Simulation summary

According to SevenNet-0 (machine-learned potential), La4TiTeSe2 (I4/mmm) has a volume of 32 Å³ per atom.
According to PET-OMat-S (machine-learned potential), Zr3PdNi3Bi4 (Pm) has a shear modulus (Hill average) of 30.80 GPa, a Young's modulus (Hill average) of 79.79 GPa, a Poisson's ratio (Hill average) of 0.295, a longitudinal speed of sound in a polycrystal of 3.291 km/s, a transverse speed of sound in a polycrystal of 1.774 km/s and an elastic Debye temperature of 212.1 K.